We ran r2SCAN+rVV10 on Pca2₁ ZrO2 with 12.5% La on cation sites and 6.25% F on anion sites (fully relaxed, one Zr28La4O60F4 SQS, uniform shift-across (SA) switching path through Pbcm, O passing through the cation planes) (remark: this method missed its lab check; real films switch at far lower fields) and found that its intrinsic coercive field for forward switching, from the steepest slope of the energy path is 14.1 MV/cm and its E_c,int from the path's maximum slope, backward direction is 12.5 MV/cm.
We ran HSE06 ΔSCF on r2SCAN geometries on an O atom (neighbours Zn at 2.07 Å (which has 4 O), In at 2.15 Å (5 O), In at 2.26 Å (5 O), In at 2.35 Å (6 O)) in amorphous In-Ga-Zn oxide (In:Ga:Zn = 2:1:1) (defect-free, quenched sample 5) (remark: not checked against measurements; a learned potential made the glass) and found that its O 1s BE shift vs. mean O BE of the defect-free film is -0.09 eV.
When tetragonal Hf0.5Zr0.5O2:Sn (P42/nmc, Sn at 6.25% of cations) (lattice-matched to the polar phase's (111) plane under 0% biaxial strain, own minimum-energy orientation, cation disorder from a single Hf15Zr15Sn2O64 SQS) is calculated with r2SCAN+rVV10, the mass per unit volume is 8.229 g cm⁻³ and the effective infrared-active mode frequency is 163 1/cm.
We ran r2SCAN+rVV10 on polar orthorhombic (Pca21) ZrO2 with Yb on 12.5% of the cation sites and compensating vacancies on 3.12% of the O sites (stress-free, one quasi-random Zr28Yb4O62 cell, single domain, axis 1 the long one and 3 along the polarization as counted from fluorite) (remark: not checked against measurements) and found that its e31 is 0.10 C/m², its e32 is -1.45 C/m², its e15 is -0.16 C/m² and its e24 is 1.08 C/m².
When rutile-structured TiO2 with Ti-site Hf substitution (4 in 8 f.u.) (SG Cm, 1 SQS cell, unstressed, ideal-rutile axes a ≤ b) is calculated with r2SCAN+rVV10 (remark: not checked against measurements), the lattice parameter along the a axis is 4.715 Å, the lattice constant b is 4.715 Å, the c-axis lattice constant is 3.090 Å, the formula-unit volume is 34.34 Å^3 and the maximum deviation of the cell angles from 90° is 0.7 degrees.
When the aqueous cleavage of the Si-N bond of Si(OH)2-NH in the ring Si(OH)2NH(SiH2NH)3 (a cluster model of silicon nitride) by water (3 additional explicit water molecules, pure water, associative mechanism) is calculated with ωB97M-V/SMD//B3LYP-D4 (remark: this method missed its lab check), the electronic energy of the pre-reaction complex with respect to the separated reactants is -41.4 kJ/mol, the E_el(TS1, Si-O formation) − E_el(separated reactants) is -0.5 kJ/mol, the relative electronic energy of the first intermediate (adduct, separated reactants = 0) is -4.6 kJ/mol, the electronic energy of the transition state involving 3 hydrogen transfers (TS2) referenced to the infinitely separated reactants is 23.1 kJ/mol, the electronic energy of the second reaction intermediate (adduct) measured from the reactants at infinite separation is -26.6 kJ/mol and the electronic energy of the third transition state (Si–N bond breaking) with respect to the separated reactants is -17.1 kJ/mol.
When Ga interstitial in hydrogenated amorphous silicon carbonitride (a-SiCN:H, 21 at.% H) (ε_F = E_g/2, referenced to the VBM) is calculated with HSE06 on r2SCAN geometries (remark: not checked against measurements; the glass is a bond-switching model; no lower charge was tried; the guest binds to a flaw of the glass in some cells), the energetically favored charge state is 1 e.
When a Ga atom (bonded to 5 O; to 4 O without the defect; 3.27 Å from the defect) at an O vacancy (charge +2; the missing O was bonded to 3 Ga; nearest metals Ga at 1.8 Å, Ga at 2.1 Å, Ga at 2.3 Å, In at 2.8 Å and Ga at 3.3 Å) in amorphous mixed oxide of indium, gallium and zinc in the atomic proportions 1:4:1 is calculated with LAK on r2SCAN geometries (remark: such values missed their lab check; a learned potential made the glass; includes a lasting rearrangement of the glass), the C_Q (e²qQ/h) of ⁷¹Ga is -13.5 MHz.